DFT results

Calculations on cubic CaYCdTl (F-43m) with DFT (PBEsol) yield a lowest principal resistivity ρ_min at 300 K (phonon scattering only) of 18.02 μΩ cm, a ratio of the largest to the smallest principal resistivity of 1.00, a phonon-limited electrical resistivity at 77 K from the Ziman formula of 3.67 μΩ cm, a phonon-limited TCR at 300 K of 0.346 % per K, an electron mean free time in the Drude model at 300 K of 18.3 fs and a PBEsol plasma energy of 3.85 eV.
With DFT (PBEsol), we obtain for hexagonal Zr6RuSb2 (P-62m) a lowest principal resistivity ρ_min at 300 K (phonon scattering only) of 55.61 μΩ cm, a ratio of the largest to the smallest principal resistivity of 2.86, a phonon-limited electrical resistivity at 77 K from the Ziman formula of 17.77 μΩ cm, a phonon-limited TCR at 300 K of 0.35 % per K, an electron mean free time in the Drude model at 300 K of 5.3 fs and a PBEsol plasma energy of 3.07 eV.
With DFT (PBEsol), we obtain for hexagonal YNi2Be3 (P6/mmm) a lowest principal resistivity ρ_min at 300 K (phonon scattering only) of 10.73 μΩ cm, a ratio of the largest to the smallest principal resistivity of 1.90, a phonon-limited electrical resistivity at 77 K from the Ziman formula of 1.79 μΩ cm, a phonon-limited TCR at 300 K of 0.406 % per K, an electron mean free time in the Drude model at 300 K of 10.7 fs and a PBEsol plasma energy of 5.39 eV.
With DFT (PBEsol), we obtain for CoPtBe2 (Fm-3m) a lowest principal resistivity ρ_min at 300 K (phonon scattering only) of 3.01 μΩ cm, a ratio of the largest to the smallest principal resistivity of 1.00 and a line resistivity at 8 nm linewidth and 300 K (square cross-section) of 12.8 μΩ cm.
With DFT (PBEsol), we obtain for tetragonal Sc2Ir3AuZn2 (P4/mmm) a lowest principal resistivity ρ_min at 300 K (phonon scattering only) of 7.20 μΩ cm, a ratio of the largest to the smallest principal resistivity of 1.28, a phonon-limited electrical resistivity at 77 K from the Ziman formula of 1.61 μΩ cm, a phonon-limited TCR at 300 K of 0.35 % per K, an electron mean free time in the Drude model at 300 K of 27.9 fs and a PBEsol plasma energy of 4.57 eV.
With DFT (PBEsol), we obtain for rhombohedral KNi3HgS2 (R-3m) a lowest principal resistivity ρ_min at 300 K (phonon scattering only) of 6.09 μΩ cm, a ratio of the largest to the smallest principal resistivity of 136.32 and a line resistivity at 8 nm linewidth and 300 K (square cross-section) of 11.8 μΩ cm.
With DFT (PBEsol), we obtain for tetragonal ScRh2In (P4/mmm) a lowest principal resistivity ρ_min at 300 K (phonon scattering only) of 11.29 μΩ cm, a ratio of the largest to the smallest principal resistivity of 15.14, a phonon-limited electrical resistivity at 77 K from the Ziman formula of 2.72 μΩ cm, a phonon-limited TCR at 300 K of 0.36 % per K, an electron mean free time in the Drude model at 300 K of 26.1 fs and a PBEsol plasma energy of 3.38 eV.
Calculations on hexagonal BaPdAs (P63/mmc) with DFT (r2SCAN) yield a lowest principal resistivity ρ_min at 300 K (phonon scattering only) of 23.46 μΩ cm, a ratio of the largest to the smallest principal resistivity of 22.62, a phonon-limited resistivity at 77 K from the Ziman formula (r2SCAN) of 6.93 μΩ cm, a temperature coefficient of the phonon-limited resistivity at 300 K in r2SCAN of 0.35 % per K, an electron transport lifetime τtr at 300 K (Drude model, r2SCAN) of 7.8 fs and a Drude plasma frequency calculated with r2SCAN of 4.28 eV.
Calculations on trigonal YAl2C2 (P-3m1) with DFT (PBEsol) yield a lowest principal resistivity ρ_min at 300 K (phonon scattering only) of 8.30 μΩ cm, a ratio of the largest to the smallest principal resistivity of 17.39, a phonon-limited electrical resistivity at 77 K from the Ziman formula of 1.05 μΩ cm, a phonon-limited TCR at 300 K of 0.44 % per K, an electron mean free time in the Drude model at 300 K of 16.8 fs and a PBEsol plasma energy of 4.91 eV.
Calculations on hexagonal Re3Ir (P63/mmc) with DFT (PBEsol) yield a lowest principal resistivity ρ_min at 300 K (phonon scattering only) of 11.80 μΩ cm, a ratio of the largest to the smallest principal resistivity of 1.95 and a line resistivity at 8 nm linewidth and 300 K (square cross-section) of 15.9 μΩ cm.
With DFT (PBEsol), we obtain for tetragonal HfTiOs2 (P4/mmm) a lowest principal resistivity ρ_min at 300 K (phonon scattering only) of 4.00 μΩ cm, a ratio of the largest to the smallest principal resistivity of 1.04, a phonon-limited electrical resistivity at 77 K from the Ziman formula of 0.50 μΩ cm, a phonon-limited TCR at 300 K of 0.38 % per K, an electron mean free time in the Drude model at 300 K of 59.4 fs and a PBEsol plasma energy of 4.51 eV.
With DFT (r2SCAN), we obtain for hexagonal Li2ZnGe (P63/mmc) a lowest principal resistivity ρ_min at 300 K (phonon scattering only) of 20.21 μΩ cm, a ratio of the largest to the smallest principal resistivity of 4.81, a phonon-limited resistivity at 77 K from the Ziman formula (r2SCAN) of 3.92 μΩ cm, a temperature coefficient of the phonon-limited resistivity at 300 K in r2SCAN of 0.38 % per K, an electron transport lifetime τtr at 300 K (Drude model, r2SCAN) of 24.1 fs and a Drude plasma frequency calculated with r2SCAN of 2.72 eV.